DFT results

the surface obtained by adsorbing 7.7 HCl per nm² on bare a-InGaZnO4 (cell area 1.16 nm²) was studied in RPBE//r2SCAN+rVV10 (remark: a rebuilt layer, which a real surface needn't reach; one patch of a glass that a learned potential made), where its modification-induced vacuum level shift, measured against the potential deep inside the slab equals 0.08 eV.
The reaction O-H* + Ge2H6 → O-GeH3* + GeH4 on dried non-crystalline SiO2 featuring exposed, strained Si sites and free OH groups at an areal density of 1.4 nm⁻² (supercell area of 1.45 nm²) was studied in optB88-vdW//r2SCAN+rVV10 (remark: not checked against measurements; one patch of a glass that a learned potential made; the slab has a lower form), where its reaction energy from the separated reactants to the adsorbed products equals -0.47 eV, its ΔE, separated reactants → separated products equals -0.12 eV and its by-product desorption energy equals 0.35 eV.
Within r2SCAN molecular dynamics, a struck C lattice atom in C (Fd-3m, No. 227) (PKA bonded to 4 C, 184-atom supercell, T = 0 K, recoil about 3° off [100] and 52° from the direction to a bonded neighbor, impact parameter 0.2 Å with the C atom 3.5 Å ahead) is found to have a maximum excursion d_max of the primary knock-on atom (PKA) following a recoil of 35.7 eV of 3.34 Å.
a V_O–2F complex near the a-SiO2/a-InGaZnO4 interface in model 2 (in the amorphous SiO2, 1.7 Å away from interface 1) was studied in r²SCAN (remark: one site in one model; includes a wider rearrangement of the stack; not checked against measurements), where its binding energy of 2 F atoms relative to separate interstitials 5.4 Å into amorphous SiO2 (positive if bound), Fermi level at the amorphous InGaZnO4 valence-band edge equals 5.94 eV and its dissociation energy into 2 separate interstitial F atoms 5.4 Å into amorphous SiO2 (positive if bound), Fermi level at midgap in amorphous InGaZnO4 equals 7.45 eV.
Within optB88-vdW//r2SCAN+rVV10, the reaction [C2H5O]* + Hf(NMe2)4 → NMe2* + [C2H5O]Hf(NMe2)3 (Hf(NMe2)4 = tetrakis(dimethylamido)hafnium) at a full inhibitor layer of ethanol (bound by EtOH → C2H5O* + ½ H2; 5.4 per nm²) on bare Co(0001) (1.47 nm² cell) (remark: not checked against measurements; the separated products may be too high) is found to have a ΔE, separated reactants → separated products of 0.34 eV.
Within RPBE//rev-vdW-DF2, Co(CH2CHCH2)* → Co(CH2CHCH)* + H* on the Si-terminated CoSi2(111) surface is found to have a reaction barrier measured from the adsorbed reactant of 1.46 eV.
Within ωB97X-D3(BJ), gaseous RhH(CO) (name: carbonylhydridorhodium) is found to have an E_ZPE of 0.400 eV.
Co substituting for Si at the coincidence interface of B20 CoSi(001) with TiN(001) (substituting on the most compressed Si site, one antisite atom per 0.77 nm², matched at 4:9 surface cells, rotated by 0°, TiN strained by -2.4% and -2.4%) was studied in r²SCAN (remark: not checked against measurements; an idealized interface, with no sites tried inside the TiN; the host has moments that may be an artifact; the interface was relaxed in a higher electronic state), where its bulk-to-segregation-site energy difference for the solute, substitutional in bulk CoSi as reference (negative = exothermic segregation) equals -0.08 eV.
Within HSE06, F interstitial migration in rhombohedral LaAlO3 (R-3c, No. 167) (path: the lowest for long-range travel, charge -1) (remark: rough, as the host's stress is far from linear; a rival form or path lies close; depends on the cell's size; not checked against measurements) is found to have an activation volume for migration (positive when the barrier increases with pressure) of 5.8 Å^3, a rate of change of the diffusion barrier with equibiaxial tensile strain in the (001) plane of -452 meV/%, a minimum strain derivative of the migration barrier over orientations, uniaxial stress along [100] (tensile strain positive) of -221 meV/% and a max. dE_m/dε over orientations (uniaxial stress ∥ [100], tensile ε > 0) of 62 meV/%.
Within LAK on r2SCAN geometries, ZnO (P63mc) with Nb on 2.08% of the Zn sites (8.8×10²⁰ cm⁻³) (periodic array of neutral dopants, at the undoped r2SCAN lattice, site symmetry m, no spin-orbit coupling) (remark: not checked against measurements; another form is close in energy, and other methods may prefer it; one dopant per cell can't show mixed charge states) is found to have a free-electron-to-donor ratio n/N_D of 2.
Within rev-vdW-DF2//r2SCAN+rVV10, the reaction MoCl5 → MoCl4* + Cl* at a full inhibitor layer of 1-octanethiol (bound by OctSH → C8H17S* + ½ H2; 5.9 per nm²) on bare Mo(110) (1.54 nm² cell) (remark: not checked against measurements; the top may be a constrained point on the way into the layer) is found to have an E_TS relative to the separated reactants of 2.72 eV.
Within ωB97M-V//ωB97X-D3(BJ), SiH3⁻ formation from SnH2(SiH3) by gas-phase DEA with loss of neutral SnH2 (remark: not checked against measurements) is found to have a thermochemical reaction threshold ΔE(0 K) of 0.30 eV.
a single gas-phase pair of neutral Ni and Hf atoms (collision treated classically, repulsive wall only, lowest state found, as a function of relative translational energy) was studied in scalar-relativistic PBE0 (remark: not checked against measurements), where its σ_m at 100 eV equals 3.93 Å², its σ_m at 300 eV equals 2.60 Å², its σ_m at 1000 eV equals 1.54 Å² and its σ_m at 3000 eV equals 0.866 Å².
L21 Au2ZrIn (r2SCAN-relaxed structure) was studied in LAK + Boltzmann transport with a constant mean free path (remark: the same calculation in r2SCAN missed its lab check), where its apparent charge-carrier density from the modulus of the mean Hall constant at 295 K equals 1.40 ×10²² cm⁻³ and its μ_H(295 K) per nm of mean free path equals 3.06 cm²/Vs.
Within r2SCAN on HSE06 geometries, Cl on the N site (Cl_N) in w-AlN (charge -1, spin 1/2, about Cs symmetry, nucleus: N with 4 Al at 1.87 to 1.92 Å, 3.65 Å from the atom with the most spin, mean of 2 alike) is found to have a ¹⁴N NQCC of 0.29 MHz and a Voronoi spin population of the atom of 0.034 electrons.
Within ωB97M-V without VV10//ωB97X-D3(BJ), gaseous ReCl3 (name: rhenium trichloride) is found to have a permanent dipole moment (PDM) of 0.92 D.
Within harmonic transition-state theory on optB88-vdW//rev-vdW-DF2, the reaction CoCp2* → Co(Cp)* + (Cp)* on Al/Co-terminated CoAl(110) (remark: the same calculation in rev-vdW-DF2 missed its lab check on barriers; the program warned about an electronic state; the saddle has no imaginary mode on a rigid slab; DFT didn't follow the whole path) is found to have a log10 of the forward rate constant in s⁻¹ at 200 °C of 2.8, a log10 of the forward rate constant in s⁻¹ at 300 °C of 4.5 and a log10 of the forward rate constant in s⁻¹ at 400 °C of 5.7.
Ta on Ce's site in ceria (CeO2) (Fm-3m) (with the pure elements as reservoirs) was studied in rev-vdW-DF2 with HSE06 band edges (remark: not checked against measurements), where its formation energy ΔE_f with the Fermi level at the center of the bandgap equals 1.52 eV and its favored charge state for the Fermi level at the gap center equals 1 e.
A free-standing (100) nanofilm (thickness 1.24 nm) of Au (Fm-3m, No. 225) (6-atomic-layer film with current flowing along [001] at 300 K) was studied in PBEsol + non-self-consistent spin-orbit coupling on rescaled r2SCAN geometries (remark: not checked against measurements), where its ballistic Landauer conductance per unit width at μ − E_F = -0.2 eV equals 12.6 G₀/nm, its ballistic Landauer conductance per unit width at μ − E_F = -0.1 eV equals 12.5 G₀/nm, its ballistic Landauer conductance per unit width at μ − E_F = +0.1 eV equals 12.3 G₀/nm and its ballistic Landauer conductance per unit width at μ − E_F = +0.2 eV equals 13.1 G₀/nm.
aqueous-phase rupture of the Ti–N linkage in Ti(OH)3-NHTi(OH)3, a molecular model of surface-oxidised titanium nitride, by H2O2 whose O–O bond stays unbroken (3 added explicit waters, c(etchant) = 1 mol/L, via initial addition of the new group to the metal) was studied in B3LYP-D4/C-PCM (remark: this method missed its lab check; the metal has fewer neighbors than in many solids, so may react far more easily than its film; the metal may hold too few waters; ωB97M-V's barriers on metals are below measured ones; forms with a further bridge, which can be much lower, were left out), where its Gibbs free energy increase at 25 °C between the two points that define the ωB97M-V barrier equals 25.3 kJ mol⁻¹.
Within r2SCAN+rVV10, the etch step (*Si)3Si• + IF5(g) → (*Si)3SiF + IF4(g) (the dangling bond taking F from IF5) on Si(111) with every top Si atom bearing a single F (cell area 1.15 nm²) is found to have a Si-F separation at the saddle point (bond formed in the reaction) of 2.17 Å, a F-I separation at the saddle point (bond broken in the reaction) of 2.08 Å and a lower bound on the imaginary frequency of the first-order saddle point of 320 1/cm.
the gas-phase dissociation MoO2H2 → Mo(O)H2 + O was studied in r2SCAN-D4//ωB97X-D3(BJ) (remark: not checked against measurements), where its bond dissociation energy at 0 K equals 6.76 eV.
One CH4 molecule in non-crystalline Si4O5N2 (at the bottleneck of one cell, ring of 9 Si, 2 N and 7 O atoms, centered 1.94 Å from the nearest atom of the unperturbed glass, shortest contact H–N 2.05 Å) was studied in rev-vdW-DF2 on r2SCAN+rVV10 geometries (remark: not checked against measurements; a learned potential made the glass), where its activation energy for permeation, from the gas phase to the top of the easiest path through the glass equals 2.96 eV and its bottleneck energy of the easiest diffusion path through the glass, relative to the most stable site equals 2.77 eV.
the IrAl(110)/TaN(111)/IrAl(110) sandwich with CsCl-type IrAl and 7 atomic planes of N-terminated rock-salt TaN (layers named in order from the bottom, domain matching 8:12:8 in surface cells, strain within 3.2%, close-packed rows offset in azimuth by 7° then 7° relative to the preceding layer) was studied in RPBE (remark: the same calculation in r2SCAN missed its lab check; an idealized interface; a layer is distorted or partly rebuilt; a lower structure may exist), where its W_ad (TaN/upper IrAl) equals 0.91 J m-2.